SiH$_{3}$(OH) on α-cristobalite SiO$_{2}$(101) with 4.9 single silanols per nm² (molecular adsorbate, areal density 0.61 nm⁻²) was studied in ωB97M-V//r2SCAN+rVV10 (remark: the same calculation in r2SCAN+rVV10 missed its lab check), where its adsorption energy (negative if bound) equals -0.68 eV.
Within r2SCAN+rVV10, SiMe3Cl adsorbed on Si(111), with one CH3 on each top Si atom (molecular adsorbate, areal density 0.87 nm⁻²) (remark: not checked against measurements) is found to have an adsorption energy (negative if bound) of -0.30 eV.